Calculated properties

## pyrite-type MnSe₂(111) slab [Pa-3, no. 205]
r²SCAN results
surface energy: 0.73 J/m2

## NiAs-type MgSe [P63/mmc], (21-30) surface
r²SCAN results
surface energy: 0.67 J/m2

## orthorhombic Cd₃O₂Se(001) slab [Cmcm, no. 63]
r²SCAN+rVV10 results
remark: perhaps lowered by a distortion
surface energy: 0.57 J/m2

## tetragonal Al₃CuSb₂Te₂(001) slab [P-4m2, no. 115]
r²SCAN results
surface energy: 0.31 J/m2

## cubic Ca₆CuNSn₂(100) slab [Fm-3m, no. 225]
r²SCAN results
remark: may be polar
surface energy: 0.77 J/m2

## tetragonal AgO₂(301) slab [P4₂/mnm, no. 136]
r²SCAN results
surface energy: 0.26 J/m2

## trigonal AuOs₈Sb₆Sn₃Ta₉(10-10) slab [P31m, no. 157]
r²SCAN results
surface energy: 2.22 J/m2

## Mg4Si6O6N6Te [P-43m], (111) surface
r²SCAN results
remark: perhaps lowered by a distortion
surface energy: 1.45 J/m2

## rhombohedral Pb₃Rh₂Se₃(02-21) slab [R-3, no. 148]
r²SCAN+rVV10 results
surface energy: 0.72 J/m2

## orthorhombic CeO₄Sr₂(111) slab [Pbam, no. 55]
r²SCAN results
surface energy: 0.90 J/m2

## trigonal As₂NiO₆(2-1-12) slab [P-31m, no. 162]
r²SCAN+U results
surface energy: 1.18 J/m2

## orthorhombic GeMnO₄(011) slab [Pmn2₁, no. 31]
r²SCAN results
remark: may be polar
surface energy: 1.36 J/m2